Calculated properties

crystal; space group; case; functional; remark; net magnetization [μB per atom]
FeCo3; P6_3/mmc; -; AM05; -; 1.80
VCuLiF6; P312; -; HSE06; doubtful; 0.11
CrTi2Zr2N5; Cm; spins parallel; sX-LDA; -; 0.28
MgNi7; Fm-3m; -0.5% biaxial strain in the (001) plane; r2SCAN; doubtful; 0.51
MnCaBaO4; I4mm; +0.5% uniaxial strain along [001]; r2SCAN+rVV10; -; 0.00
Fe5PtCo; R3m; -; r2SCAN; -; 2.38
Ga3Co2Mn; P4/mmm; -; AM05; -; 0.39
Pt5Pd3Fe; Imm2; spins ferromagnetic; LDA; -; 0.55
Ga2Rh3Mn; P-3m1; spins 90° spiral; rev-vdW-DF2; -; 0.00
Cu5MnSb; P4/mmm; -; LDA; -; 0.54
Pt2CoCr; P4/mmm; +1.5% biaxial strain in the (001) plane; HSE06; doubtful: the cells may be in different spin or electronic states, so their differences needn't come from the stated change; 1.48
In4Fe; Im-3m; spins parallel; rVV10; -; 0.37
Pt2VSnSe8; P2/m; -; r2SCAN+rVV10; -; 0.11
SrScFe4Ge4; C2/m; -; LDA; -; 0.39
Pt3Pd2Co3; P3m1; -; optB88-vdW; -; 0.90
Au2Ni8Fe; C2/m; -; r2SCAN; -; 0.76
AgPd2Mo; P4/mmm; at 16 GPa; HSEsol; -; 0.79
Pd2NpSi2; I4/mmm; +3.6% biaxial strain in the (110) plane; PBEsol+SOC; not the ground state; 0.66
CrLiTe2; P-3m1; spins parallel; r2SCAN+SOC; -; 0.75
Ni2PdPt2Fe2; C2/m; -0.5% uniaxial strain along [001]; BEEF-vdW; -; 1.16
Co2Ir2Ru3; R-3m; -; LDA; -; 0.38
C14H8Fe2N6O4S4; P-1; at 2 GPa; HSE06+D3; -; 0.05
WCo; Pm-3m; -; LDA; not the ground state; 0.00
RuMo; Pm-3m; -; AM05+SOC; -; 0.09
VLuNO; P4/mmm; +4.5% biaxial strain in the (001) plane, other dimensions held; r2SCAN; -; 0.00
L12 Pd3Pu; -; -; OFR2; "not the ground state; doubtful: the cell isn't fully relaxed"; 0.00
RhNi3Ag4; R3m; -; N12; -; 0.07
MnNi2Zn; R-3m; on the lattice of MnIr2Zn; SOGGA11; -; 0.00
Ni6SnFe; P4/mmm; -; rSCAN; -; 0.70
FeRhPtNi; Pmmm; -; LDA+SOC; -; 1.11
Co2ZrY; P4/mmm; -; LDA; doubtful; 0.00
MoSe2; Pa-3; -; HSE06; -; 0.68